First-principles data

Compound; Space group; Theory; Hole conductivity effective mass (directional harmonic mean) [m₀]; Maximum zone-centre phonon frequency ω_max of the modelled cell [1/cm]; Mixing enthalpy with respect to P2/c HfI4 and P2/c ZrI4 [meV/atom]
HfZrI8; P2; PBE+D3(BJ); 0.626; 218.7; -0.099